Calculated properties

| Formula | Space group | Case | Method | Result | measured |
|---|---|---|---|---|---|
| cubic WO3 | Pm-3m | +2% strain along [001], no Poisson relaxation | GW (G0W0 from LDA) | calculated bandgap energy 1.1 eV | unstrained WO3 (monoclinic, P21/c): band gap = 2.8 eV |
| tetragonal Sn2GeSi | P-4m2 | -1% uniaxial strain parallel to [110] | PET-OMAD-S (machine-learned potential) | energy difference ΔE with respect to the unstrained lattice 0.434 meV per atom; σ_uniaxial (tensile > 0) -0.494 GPa | - |